Co13Zn3 in Amm2, No. 38; r²SCAN; formation enthalpy: 0.01 eV/atom
Zr2CuSi4 in Cmcm; r²SCAN; formation enthalpy: -0.60 eV/atom
Sr3CaNb2O9 in P21/c, No. 14; r²SCAN; formation enthalpy: -3.24 eV/atom
Sc4RuGa in P4/mmm, No. 123; r²SCAN; formation enthalpy: -0.45 eV/atom
Na2TbWO4(PO4) in Ibca, No. 73; r²SCAN; formation enthalpy: -2.76 eV/atom
Rb2SnCl2F2 in I4/mmm; r2SCAN+rVV10; formation enthalpy: -2.30 eV/atom
PdAgAl2 in P4/mmm, No. 123; r²SCAN; formation enthalpy: -0.44 eV/atom
MgFeRhPt in F-43m; r²SCAN; formation enthalpy: -0.49 eV/atom